{"compound": "GaMgLi", "space_group": "Pnma, orthorhombic", "method": "r²SCAN", "incompressibility [GPa]": 40}
{"compound": "Ba4PdAs2", "space_group": "Cc", "system": "(11-1) surface", "method": "r2SCAN+rVV10", "remark": "may be polar", "E_surf [J m-2]": 0.70}
{"compound": "AuCu3-type In3Y(221) slab", "method": "r²SCAN", "E_surf [J m-2]": 0.84}
{"compound": "Ti4Ag9C3", "space_group": "P-3m1", "method": "r²SCAN", "electron-phonon resistivity at 300 K along the direction of highest conductivity [μΩ·cm]": 6.96, "maximum-to-minimum directional resistivity ratio": 3.96, "phonon-limited resistivity at 77 K from the Ziman formula (r2SCAN) [μΩ·cm]": 1.39, "r2SCAN phonon-limited TCR at 300 K [% per K]": 0.398, "Drude mean free time of electrons at 300 K from the r2SCAN functional [fs]": 23.7, "ħω_p (r²SCAN) [eV]": 4.72}
{"compound": "TiRuGe", "space_group": "P-62m", "system": "(20-21) surface", "method": "r²SCAN", "work function φ [eV]": 4.35}
{"compound": "Zn4GeO6", "space_group": "P3, trigonal", "method": "HSE", "total magnetic moment per atom [Bohr magnetons per atom]": 0.00}
{"compound": "ScCsSe2", "space_group": "R-3m, rhombohedral", "system": "temperature: 300, bands: hse06, carriers: electrons, doping: 19", "method": "phonons at Γ and the response to a field (r2SCAN+rVV10)", "total (electronic + ionic) dielectric constant passed to AMSET": 13.7, "effective polar phonon energy [meV]": 27}
{"compound": "AlBe3CuO5", "space_group": "R3m, rhombohedral", "method": "r²SCAN", "density [g/cm3]": 4.10, "E_compound − E_competing phases [meV/atom]": 5, "energy of cohesion [eV/atom]": 6.01}
{"compound": "Ag3PO4", "space_group": "P-43n", "system": "(211) surface", "method": "r²SCAN", "E_surf [J m-2]": 0.56}
{"compound": "OF2", "space_group": "Aea2, orthorhombic", "method": "HSEsol", "cell volume per atom [Å3/atom]": 20.3}
{"compound": "Si", "space_group": "Imma, orthorhombic", "method": "r²SCAN", "smallest principal value of the conduction-band effective mass tensor [m_0]": 0.13, "heaviest principal electron mass [m_0]": 2.95, "interband spacing to the next-higher band at the electron band edge [eV]": 0.05, "smallest vertical gap to the next band up among states near the conduction band edge [eV]": 0.01, "energy separation between the CBM and the opposite-spin conduction band edge [eV]": 0.00, "smallest principal effective mass of holes [m_0]": 0.33, "expt.": "Si (diamond, Fd-3m): hole mass = 0.5 m_e (298 K); Si (phase not stated): electron mass = 0.19 m_e (light electrons (smaller of two masses))"}
{"compound": "Ti4Al3N7", "space_group": "P3m1, trigonal", "system": "spin-orbit: if heavy", "method": "r2SCAN with the coupling to phonons", "Sommerfeld coefficient γ (r2SCAN, SOC-corrected where applicable) [mJ/(mol K²)]": 19.45}
{"compound": "Mo2Bi6TeO18", "space_group": "Pc, monoclinic", "method": "r²SCAN", "cell volume per atom [Å3/atom]": 13.7}
{"compound": "AlFeKH6", "space_group": "C2/m, monoclinic", "method": "HSE", "calculated lowest direct bandgap [eV]": 4.08}
{"compound": "Y5SiTe5", "space_group": "C2/m, monoclinic", "method": "r2SCAN+rVV10", "incompressibility [GPa]": 54}
{"compound": "PtSrO2(100) slab", "space_group": "Pmmm, orthorhombic", "method": "r²SCAN", "remark": "may be polar", "E_surf [J m-2]": 1.79}